Simulation summary

According to HSE06 hybrid DFT, CaZnOSe (P6$_3$mc, no. 186) has an electronic part of the relative permittivity (ε$_{el}$) of 4.68, a refractive index (RI) of 2.16, a birefringence magnitude of 0.187, a sub-bandgap reflectance of 0.135 and a clamped-ion polarisability of 9.84 Å³ per formula unit. According to HSE06 hybrid DFT, Sr3LaCr2Mo2O12 (Pm) has an electronic part of the relative permittivity (ε$_{el}$) of 6.14, a refractive index (RI) of 2.48, a birefringence magnitude of 0.090, a sub-bandgap reflectance of 0.181 and a clamped-ion polarisability of 36.7 Å³ per formula unit. At the r2SCAN meta-GGA level, LiMg$_4$Os$_2$H$_{13}$ (P6$_3$/mmc, no. 194) shows an electronic part of the relative permittivity (ε$_{el}$) of 4.18, an ionic dielectric constant of 11.3, a refractive index (RI) of 2.04, a birefringence magnitude of 0.109, a sub-bandgap reflectance of 0.118 and a clamped-ion polarisability of 21.5 Å³ per formula unit. According to r2SCAN meta-GGA, MgSnF$_4$ (C2/c, no. 15) (remark: has imaginary modes) has an electronic part of the relative permittivity (ε$_{el}$) of 2.87, a refractive index (RI) of 1.70, a birefringence magnitude of 0.079, a sub-bandgap reflectance of 0.067, a clamped-ion polarisability of 7.63 Å³ per formula unit and a max. polar LO freq. of 558 1/cm. According to HSE06 hybrid DFT, ZnMn$_2$O$_4$ (zinc manganese oxide) (I4$_1$/a, no. 88) has an electronic part of the relative permittivity (ε$_{el}$) of 4.71, a refractive index (RI) of 2.17, a birefringence magnitude of 0.187, a sub-bandgap reflectance of 0.136 and a clamped-ion polarisability of 9.90 Å³ per formula unit. Measurements on ZnMn2O4 (hetaerolite, I41/amd) find a refractive index of 2.14 (at 589 nm, along c). According to r2SCAN meta-GGA, SrPtWO$_6$ (P312, no. 149) has an electronic part of the relative permittivity (ε$_{el}$) of 4.79, an ionic dielectric constant of 8.89, a refractive index (RI) of 2.19, a birefringence magnitude of 0.568, a sub-bandgap reflectance of 0.139 and a clamped-ion polarisability of 17.0 Å³ per formula unit. According to r2SCAN and r2SCAN+rVV10, Ba2ZrS4 (I4/mmm) has an electronic part of the relative permittivity (ε$_{el}$) of 6.43, an ionic dielectric constant of 30.2, a refractive index (RI) of 2.54, a birefringence magnitude of 0.136, a sub-bandgap reflectance of 0.189 and a clamped-ion polarisability of 29.8 Å³ per formula unit. At the HSE06 hybrid DFT level, NiS$_3$O$_9$ (Cc, no. 9) shows an electronic part of the relative permittivity (ε$_{el}$) of 2.54, a refractive index (RI) of 1.59, a birefringence magnitude of 0.097, a sub-bandgap reflectance of 0.053 and a clamped-ion polarisability of 14.7 Å³ per formula unit. According to r2SCAN meta-GGA, CaTm$_2$S$_4$ (Pnma, no. 62) has an electronic part of the relative permittivity (ε$_{el}$) of 5.58, an ionic dielectric constant of 9.01, a refractive index (RI) of 2.36, a birefringence magnitude of 0.106, a sub-bandgap reflectance of 0.164 and a clamped-ion polarisability of 23.1 Å³ per formula unit. At the r2SCAN meta-GGA level, Y2HfO5 (C2/c) shows an electronic part of the relative permittivity (ε$_{el}$) of 3.93, an ionic dielectric constant of 14.3, a refractive index (RI) of 1.98, a birefringence magnitude of 0.076, a sub-bandgap reflectance of 0.108 and a clamped-ion polarisability of 13.3 Å³ per formula unit. According to HSE06 hybrid DFT, CaCoOS (P6$_3$mc, no. 186) has an electronic part of the relative permittivity (ε$_{el}$) of 4.72, a refractive index (RI) of 2.17, a birefringence magnitude of 0.173, a sub-bandgap reflectance of 0.137 and a clamped-ion polarisability of 8.79 Å³ per formula unit. At the HSE06 hybrid DFT level, InP (indium monophosphide) (P4$_2$/mnm, no. 136) shows an electronic part of the relative permittivity (ε$_{el}$) of 8.42, a refractive index (RI) of 2.90, a birefringence magnitude of 0.027, a sub-bandgap reflectance of 0.237 and a clamped-ion polarisability of 9.12 Å³ per formula unit. Measurements on InP (cubic, F-43m) find an electronic permittivity of 9.6. Measurements on InP (zincblende, F-43m) find a refractive index of 3.4 (300 K). At the HSE06 hybrid DFT level, AgSiBO$_4$ (I$\bar{4}$, no. 82) shows an electronic part of the relative permittivity (ε$_{el}$) of 2.91, a refractive index (RI) of 1.71, a birefringence magnitude of 0.016, a sub-bandgap reflectance of 0.068 and a clamped-ion polarisability of 7.29 Å³ per formula unit. According to r2SCAN meta-GGA, SrCaAl2Si2N6 (P1) has an electronic part of the relative permittivity (ε$_{el}$) of 4.48, an ionic dielectric constant of 7.57, a refractive index (RI) of 2.12, a birefringence magnitude of 0.062, a sub-bandgap reflectance of 0.128 and a clamped-ion polarisability of 18.5 Å³ per formula unit. At the r2SCAN+U and HSE06 level, LiVO2 (C2/m) shows an electronic part of the relative permittivity (ε$_{el}$) of 4.41, an ionic dielectric constant of 9.46, a refractive index (RI) of 2.10, a birefringence magnitude of 0.471, a sub-bandgap reflectance of 0.126 and a clamped-ion polarisability of 4.54 Å³ per formula unit. At the HSE06 hybrid DFT level, Tl$_2$Ti$_4$O$_9$ (C2/m, no. 12) shows an electronic part of the relative permittivity (ε$_{el}$) of 4.83, a refractive index (RI) of 2.20, a birefringence magnitude of 0.108, a sub-bandgap reflectance of 0.140 and a clamped-ion polarisability of 28.1 Å³ per formula unit. According to r2SCAN meta-GGA, SrCa$_3$Ge$_2$ (Pmc2$_1$, no. 26) has an electronic part of the relative permittivity (ε$_{el}$) of 12.6, an ionic dielectric constant of 12.5, a refractive index (RI) of 3.55, a birefringence magnitude of 0.114, a sub-bandgap reflectance of 0.314 and a clamped-ion polarisability of 33.2 Å³ per formula unit. At the HSE06 hybrid DFT level, ZrS$_2$ (zirconium disulphide) (P6$_3$mc, no. 186) shows an electronic part of the relative permittivity (ε$_{el}$) of 7.17, a refractive index (RI) of 2.68, a birefringence magnitude of 0.788, a sub-bandgap reflectance of 0.208 and a clamped-ion polarisability of 11.1 Å³ per formula unit. In the lab, ZrS2 (P-3m1) shows an electronic permittivity of 9.23 (in the basal plane, infrared reflectivity) and a refractive index of 1.74 (along c). According to r2SCAN and HSE06, RbYbO2 (R-3m) has an electronic part of the relative permittivity (ε$_{el}$) of 3.38, an ionic dielectric constant of 9.31, a refractive index (RI) of 1.84, a birefringence magnitude of 0.093, a sub-bandgap reflectance of 0.087 and a clamped-ion polarisability of 6.94 Å³ per formula unit. At the HSE06 hybrid DFT level, Ca2ZnAs2 (Cmc21) shows an electronic part of the relative permittivity (ε$_{el}$) of 8.77, a refractive index (RI) of 2.96, a birefringence magnitude of 0.037, a sub-bandgap reflectance of 0.245 and a clamped-ion polarisability of 20.4 Å³ per formula unit. At the r2SCAN meta-GGA level, LaBiO$_2$Te (I4mm, no. 107) shows an electronic part of the relative permittivity (ε$_{el}$) of 9.16, an ionic dielectric constant of 80.3, a refractive index (RI) of 3.03, a birefringence magnitude of 0.393, a sub-bandgap reflectance of 0.253 and a clamped-ion polarisability of 18.6 Å³ per formula unit. At the HSE06 hybrid DFT level, CsGd(CO$_3$)$_2$ (P$\bar{1}$, no. 2) shows an electronic part of the relative permittivity (ε$_{el}$) of 2.76, a refractive index (RI) of 1.66, a birefringence magnitude of 0.073, a sub-bandgap reflectance of 0.062 and a clamped-ion polarisability of 12.6 Å³ per formula unit. According to HSE06 hybrid DFT, Sr$_4$BiNTe (I4mm, no. 107) has an electronic part of the relative permittivity (ε$_{el}$) of 6.99, a refractive index (RI) of 2.64, a birefringence magnitude of 0.104, a sub-bandgap reflectance of 0.204 and a clamped-ion polarisability of 34.9 Å³ per formula unit. According to r2SCAN+U and HSE06, GaVF$_6$ (R$\bar{3}$, no. 148) has an electronic part of the relative permittivity (ε$_{el}$) of 2.30, an ionic dielectric constant of 3.80, a refractive index (RI) of 1.52, a birefringence magnitude of 0.009, a sub-bandgap reflectance of 0.042 and a clamped-ion polarisability of 6.94 Å³ per formula unit.